Calculated properties

We ran Stillinger-Weber (force field) on Zn8SeTe7 (No. 156) (biaxially strained by -3% in the (10-10) plane) (remark: without LO-TO splitting) and found that its highest optical phonon frequency at Γ is 311 cm^-1.
We ran PET-OMat-S (machine-learned potential) on Mg3Hg2O5 (R-3m) (remark: without LO-TO splitting) and found that its highest optical phonon frequency at Γ is 518 cm^-1.
We ran DFT (PBEsol) on Ge4SeTe3 (No. 123) and found that its bulk elastic modulus is 57 GPa.
When Pd5Pt (No. 123) is calculated with DFT (PBEsol), the mean atomic volume is 14.6 Å^3/atom.
When RbNaZnO2 (No. 107) is calculated with DFT-LDA, the mean atomic volume is 18.5 Å^3/atom.
We ran HSEsol on Sr2IrRuFe2Ge4 (C222) and found that its magnetization M is 0.59 μ_B/atom.
We ran DFT-LDA on Ba3SrGa4Si4 (P-6m2) (-2.25% uniaxial strain along [0001]) and found that its DOS within ~0.4 eV of E_F is 0.464 states/eV per atom, its strain energy per atom is 3.172 meV per atom and its uniaxial tensile stress (negative in compression) is -1.841 GPa.
We ran Stillinger-Weber (force field) on zinc sulfide (No. 156) (biaxially strained by -0.5% in the (10-10) plane) and found that its lowest zone-center optical phonon frequency (negative if imaginary) is 30.54 cm^-1.